r2SCAN run on low-density amorphous structure of InGaZnO₄ at 4.75 grams per cubic centimetre, O atom (bonded to 2 In and 2 Zn; 2.66 Å from the defect) at an O vacancy (charge +2; the missing O was bonded to 3 In and 1 Ga; nearest metals In at 2.0 Å, Ga at 2.2 Å, In at 2.4 Å, In at 2.8 Å and Zn at 3.5 Å) (remark: such values missed their lab check; a learned potential made the glass) finished: quadrupole coupling C_Q of ¹⁷O = -3.98 MHz, field-gradient asymmetry η = 0.70